{"formula": "amorphous Sn51Ga49 oxide", "xc": "r2SCAN+rVV10", "remark": "a learned potential made the glass", "electronic dielectric constant": 4.05, "static dielectric constant": 14.3}
{"formula": "melt-quenched amorphous Si0.61Y0.39O1.31N0.33", "xc": "r2SCAN+rVV10", "remark": "a learned potential made the glass; this method failed its lab check; its conductivities tend to be low", "Allen-Feldman thermal conductivity at 300 K [W/(m K)]": 0.778, "thermal diffusivity at 300 K [mm²/s]": 0.376}